First-principles data

formula, system, functional, remark, harmonic frequency [1/cm], harmonic wavenumber after deuteration (H → D) [1/cm]
"hydroxylated α-cristobalite SiO2(101) (single silanols, 4.9 OH/nm²)", "band of the bend of OH bonded to Ta (mixed with the antisymmetric Ta-O stretch of OH bonded to Ta; the 3rd highest in wavenumber of 3 such; one mode per cell) at the reacting site before the step Ta-O-H* + HfCl4 → Ta-O-HfCl3* + HCl (earlier: TaCl5 binds at O-H and loses Cl as HCl, then H2O replaces the grafted group's Cl with OH, releasing HCl (four times)), A_cell = 1.6 nm²", r²SCAN+rVV10, such values missed their lab check in r2SCAN+rVV10, 541, 425